crystal	symmetry	case	functional	remark	result
C1 Si1	P6<sub>3</sub>mc, #186	substitutional N on the C site at the (5,3) triple Shockley stacking fault on the (0001) plane, 4H polytype, Zhdanov symbol read towards the Si-terminated face, charge state q = +1	r2SCAN (VASP)	not checked against measurements; uncertain by about 0.01 eV from the potential step across the fault	segregation energy (on the site nearest the fault plane, negative if bound, from the bulk's hexagonal site, from the side of the polar fault on which the guest's energy is lower) 0.238 eV; segregation energy (on the lowest site near the fault, negative if bound, from the bulk's hexagonal site, from the side of the polar fault on which the guest's energy is lower) 0.091 eV
Ru	Fm-3m	Al on Ru's site at the intrinsic stacking fault on (111)	RPBE on rescaled r2SCAN geometries (VASP)	not checked against measurements; the reference site may not be converged	E<sub>seg</sub> at the site nearest the fault plane, negative for binding 0.294 eV; minimum segregation energy among sites near the fault, negative if attractive -0.076 eV